SbOF in Pna21
functional: r²SCAN
total magnetic moment per atom: 0.0 μB per atom

BaPt<sub>3</sub>H<sub>6</sub> in P6/mmm, No. 191
functional: r²SCAN
total magnetic moment per atom: 0.0 μB per atom

Li<sub>3</sub>AlF<sub>6</sub> in R3, No. 146
functional: HSE06
total magnetic moment per atom: 0.0 μB per atom

KAuTe in Pmma, No. 51
functional: r2SCAN+rVV10
total magnetic moment per atom: 0.0 μB per atom

LuScCu<sub>2</sub>Si<sub>2</sub> in P-6m2, No. 187
functional: r²SCAN
total magnetic moment per atom: 0.0 μB per atom

ArCsZnCl<sub>3</sub> in P2<sub>1</sub>, No. 4
functional: r²SCAN
total magnetic moment per atom: 0.0 μB per atom

BaLaNbVO<sub>6</sub> in Pc, No. 7
functional: r²SCAN
total magnetic moment per atom: 0.0 μB per atom

LiBiCuO<sub>4</sub> in Imma, No. 74
functional: r²SCAN
remark: the magnetic order is undecided
total magnetic moment per atom: 0.0 μB per atom